Simulation summary

Task: estimate the MACE-MPA-0 (machine-learned potential) result for CaGePd₂Si [No. 107].
Answer: lowest Γ-point phonon frequency excluding acoustic modes (imaginary reported as negative) 83.55 cm⁻¹

Q: What does DFT (r2SCAN) give for Ag₃Cu₂PdSn₂ [No. 38]?
A: The formation energy per atom is -0.01 eV atom⁻¹.